Relaxed structures from a DFT study of the reaction BH3(g) → BH2* + H* (dissociative adsorption) at facing atoms of two dimer rows (bare Si and bare Si) on clean Si(001)-2×1

They can include metastable forms and reference structures, such as a clean host or a free molecule. Learned potentials proposed many of the starting structures, and made any amorphous part.

A slab (BH35Si112), relaxed in r2SCAN+rVV10 with the first 64 atoms held:
148
Lattice="15.3748 0 0 0 15.3748 0 0 0 25" pbc="T T F"
H 1.922 0.789 6
H 5.766 0.789 6
H 9.609 0.789 6
H 13.453 0.789 6
H 1.922 3.055 6
H 5.766 3.055 6
H 9.609 3.055 6
H 13.453 3.055 6
H 1.922 4.633 6
H 5.766 4.633 6
H 9.609 4.633 6
H 13.453 4.633 6
H 1.922 6.899 6
H 5.766 6.899 6
H 9.609 6.899 6
H 13.453 6.899 6
H 1.922 8.476 6
H 5.766 8.476 6
H 9.609 8.476 6
H 13.453 8.476 6
H 1.922 10.742 6
H 5.766 10.742 6
H 9.609 10.742 6
H 13.453 10.742 6
H 1.922 12.32 6
H 5.766 12.32 6
H 9.609 12.32 6
H 13.453 12.32 6
H 1.922 14.586 6
H 5.766 14.586 6
H 9.609 14.586 6
H 13.453 14.586 6
Si 1.922 1.922 6.968
Si 5.766 1.922 6.968
Si 9.609 1.922 6.968
Si 13.453 1.922 6.968
Si 1.922 5.766 6.968
Si 5.766 5.766 6.968
Si 9.609 5.766 6.968
Si 13.453 5.766 6.968
Si 1.922 9.609 6.968
Si 5.766 9.609 6.968
Si 9.609 9.609 6.968
Si 13.453 9.609 6.968
Si 1.922 13.453 6.968
Si 5.766 13.453 6.968
Si 9.609 13.453 6.968
Si 13.453 13.453 6.968
Si 0 1.922 8.327
Si 3.844 1.922 8.327
Si 7.687 1.922 8.327
Si 11.531 1.922 8.327
Si 0 5.766 8.327
Si 3.844 5.766 8.327
Si 7.687 5.766 8.327
Si 11.531 5.766 8.327
Si 0 9.609 8.327
Si 3.844 9.609 8.327
Si 7.687 9.609 8.327
Si 11.531 9.609 8.327
Si 0 13.453 8.327
Si 3.844 13.453 8.327
Si 7.687 13.453 8.327
Si 11.531 13.453 8.327
Si 3.89 0 9.674
Si 7.644 0 9.675
Si 11.567 0 9.693
Si 15.341 0 9.695
Si 3.878 3.846 9.698
Si 7.655 3.842 9.689
Si 11.573 3.843 9.673
Si 15.333 3.845 9.678
Si 3.889 7.687 9.673
Si 7.645 7.687 9.672
Si 11.563 7.687 9.691
Si 15.333 7.687 9.69
Si 3.878 11.529 9.698
Si 7.655 11.533 9.689
Si 11.573 11.532 9.673
Si 15.333 11.53 9.678
Si 1.943 0 10.942
Si 9.592 0 10.941
Si 9.626 3.844 10.941
Si 1.934 7.688 10.93
Si 9.59 7.687 10.941
Si 9.626 11.531 10.941
Si 1.903 3.851 10.956
Si 1.903 11.524 10.956
Si 5.767 0 11.128
Si 5.773 3.839 11.15
Si 13.45 3.84 11.123
Si 5.768 7.687 11.121
Si 5.773 11.537 11.15
Si 13.45 11.534 11.123
Si 13.453 0 11.158
Si 13.447 7.687 11.154
Si 1.928 1.922 12.276
Si 9.61 1.922 12.267
Si 1.923 5.786 12.278
Si 9.606 5.766 12.269
Si 1.923 9.589 12.278
Si 9.606 9.608 12.268
Si 1.927 13.453 12.276
Si 9.609 13.453 12.268
Si 13.436 5.749 12.542
Si 5.782 5.772 12.534
Si 5.782 9.603 12.534
Si 13.436 9.626 12.542
Si 5.77 1.909 12.551
Si 13.45 1.934 12.552
Si 13.451 13.44 12.552
Si 5.769 13.466 12.551
Si 3.746 1.808 13.811
Si 7.797 1.809 13.804
Si 0.105 2.03 13.801
Si 11.423 2.035 13.804
Si 0.08 5.655 13.798
Si 11.417 5.653 13.803
Si 3.764 5.859 13.783
Si 7.794 5.88 13.806
Si 3.765 9.518 13.781
Si 7.795 9.494 13.805
Si 0.08 9.718 13.799
Si 11.416 9.721 13.803
Si 0.106 13.343 13.802
Si 11.423 13.341 13.804
Si 3.745 13.568 13.811
Si 7.795 13.566 13.804
Si 0.984 -0.001 14.541
Si 10.548 0.001 14.535
Si 2.875 3.844 14.538
Si 8.664 3.844 14.54
Si 10.537 7.687 14.53
Si 2.875 11.532 14.539
Si 8.663 11.531 14.54
Si 0.905 7.687 14.552
Si 0.645 3.846 15.245
Si 3.206 7.689 15.194
Si 0.646 11.527 15.248
Si 3.207 0.001 15.27
Si 8.328 0 15.264
Si 10.888 3.844 15.263
Si 8.318 7.687 15.27
Si 10.888 11.532 15.262
H 5.072 7.7 16.905
B 3.87 7.698 17.095
H 3.441 6.671 17.571
H 3.438 8.729 17.558
